1. SnCrRbSe4 [P1, no. 1], P1 order with 67% unlike pairs: HSE06 hybrid DFT (remark: doubtful: it includes the strain energy of another functional's geometry) energy relative to the Pm ordering 1.306 meV/atom
2. ordered NaSbSe0.5S1.5 [C2/m, no. 12]: HSE06 hybrid DFT energy relative to the Pm ordering -0.394 meV/atom
3. K2MgZrSe3S [C2/m], C2/m order with 50% unlike pairs: SCAN+rVV10 (remark: doubtful: it includes the strain energy of another functional's geometry) energy relative to the Pm ordering 12.40 meV/atom
4. Co4V3TaGe4 [Cm, no. 8]: HSE12 (remark: doubtful: it includes the strain energy of another functional's geometry) energy relative to the Pm ordering 3.901 meV/atom
5. ordered MoSe1.5Te0.5 [Cm, no. 8]: HSE06+D3(BJ) (remark: doubtful: it includes the strain energy of another functional's geometry) energy relative to the Pm ordering 37.15 meV/atom
6. ZrMgNa2SeS3 [P1, no. 1]: WC (remark: doubtful: it includes the strain energy of another functional's geometry) energy relative to the Pm ordering -4.062 meV/atom
7. Al3GaGe4Se4 [R-3m]: PET-OMat-S (machine-learned potential) (remark: doubtful: it includes the strain energy of another functional's geometry) energy relative to the Pm ordering -7.547 meV/atom
8. Fe4Co4SiGe3 [P-1]: HSE06 hybrid DFT (remark: doubtful: it includes the strain energy of another functional's geometry) energy relative to the Pm ordering -8.365 meV/atom
9. ordered RbKAgAs0.5P0.5 [P1, no. 1], P1 order with 67% unlike pairs: GGA-PBEsol energy relative to the Pm ordering 0.141 meV/atom
10. ordered Mg0.5Zn0.25Hg0.25Te [Pmm2, no. 25]: PET-MAD-S 1.6 (machine-learned potential) energy relative to the Pm ordering 1.653 meV/atom
11. PdAg3PtNb [Pm, no. 6], Amm2 order: HSEsol (remark: doubtful: it includes the strain energy of another functional's geometry) energy relative to the Pm ordering -6.658 meV/atom
12. ordered Hf0.75Zr0.25O2 [Cc, no. 9]: HSE06 hybrid DFT energy relative to the Pm ordering -0.111 meV/atom
13. In4N3P [Cm]: GFN1-xTB (tight binding) energy relative to the Pm ordering -6.323 meV/atom
14. NiRhSi3Ge [P21/m, no. 11]: DFT-LDA (remark: doubtful: it includes the strain energy of another functional's geometry) energy relative to the Pm ordering -1.894 meV/atom
15. Zn2SSe [Pmn21]: r2SCAN meta-GGA energy relative to the Pm ordering -1.933 meV/atom
16. AlIn3S4 [C2/m], Cm order with 0% unlike pairs: HSE06 hybrid DFT (remark: doubtful: it includes the strain energy of another functional's geometry) energy relative to the Pm ordering 6.554 meV/atom